Calculated properties

At the r²SCAN level, a near-interface Si dangling bond (3 × O back bonds) with CH3 added, SiO2 on polar 4H-SiC faces (4.6 Å into the amorphous SiO2 from interface 1, the Si face, (0001), of 4H-SiC against SiO2) (remark: one site in one model; shallow levels aren't counted; a lower structure may be missing) shows a stable charge state q for all Fermi levels in the 4H-SiC gap of 0.00 e.
According to DD-PBE0 on HSE06 geometries, the S_O-Mg_Ga complex in beta-gallium oxide (C2/m, no. 12) (charge 0, spin 1/2, on the O site with 3 Ga at a mean 1.91 Å and the Ga site with 6 O at a mean 2.00 Å, about C1 symmetry, nucleus: Ga with 3 O at 1.81 to 1.83 Å and 1 S at 2.21 Å, 2.21 Å from the atom with the most spin) (remark: this charge is never the stable one) has a ⁶⁹Ga quadrupolar coupling constant C_Q of 24.4 MHz and an integrated spin magnetization in the atom's Voronoi volume of 0.002 electrons.
At the RPBE on r2SCAN geometries level, Pd on Ta's site in TaN (P-62m) (the lowest of the inequivalent sites) (remark: not checked against measurements; may not be converged with the cell's size) shows a solution energy of Pd relative to bulk Pd and bulk Ta of 3.45 eV.
According to r2SCAN on r2SCAN+rVV10 geometries, reacted acetic acid (split into C2H3O2 (on Zn) and H (on O)) on hydroxylated wurtzite ZnO(10-10) with 3.0 terminal OH, 3.0 bridging OH and 3.0 H2O per nm² (coverage 0.75 per nm²) (remark: other products may be lower) has a vacuum-level shift upon adsorption (vs. the adsorbate-free surface) of -0.07 eV.
According to harmonic transition-state theory on optB88-vdW//rev-vdW-DF2, CO2* → CO* + O* on Rh(211) precovered with 9.4 × 10¹⁴ CO cm⁻² (1.07 nm² cell) (remark: the same calculation in rev-vdW-DF2 missed its lab check on clean surfaces' barriers) has a log10 of the forward rate constant in s⁻¹ at 200 °C of -3.3, a log10 of the forward rate constant in s⁻¹ at 300 °C of -0.8, a log10 of the forward rate constant in s⁻¹ at 400 °C of 0.9, a log10 of the reverse rate constant in s⁻¹ at 300 °C, per site at unit coverages of 5.2 and a decadic logarithm of the reactive sticking coefficient at 300 °C in the absence of blocking by the layer of -13.3.
According to DD-PBE0 on HSE06 geometries, the V_Si-P_Si complex in 3C-silicon carbide (3C polytype, charge 0, spin 3/2, about Cs symmetry, nucleus: Si with 4 C at 1.84 to 1.90 Å, 1.84 Å from the atom with the most spin, mean of 2 alike) (remark: the isotropic part lacks core polarization) has an isotropic hyperfine constant a(²⁹Si) of 9.07 MHz and an axial component b of the ²⁹Si hyperfine tensor (A∥ = a + 2b) of 0.15 MHz.
At the r2SCAN+rVV10 level, the etch step (*O)3Si(NH2) + HF(g) + HF(g) → (*O)2SiF(NH2) + *OH + HF(g) (HF breaking the Si-O back bond, with a second HF as the proton's relay) on α-cristobalite SiO2(101) surface with 4.9 NH2 groups per nm² (1.63 nm² cell) (remark: the surface is metastable, as it has a lower form) shows a length of the new silicon–fluorine bond in the reaction product of 1.58 Å and a length of the new oxygen–hydrogen bond in the reaction product of 0.97 Å.
According to HISS, interstitial O next to interstitial O in β-Si3N4 (P63/m) (net spin 0 μB at charge 0 and 1 μB at charge -1, in a metastable form at charge 0) has a mass-weighted displacement ΔQ between charge states 0 and -1 of 2.02 amu^½ Å and a maximum displacement of any atom between the q = 0 and q = -1 geometries of 0.30 Å.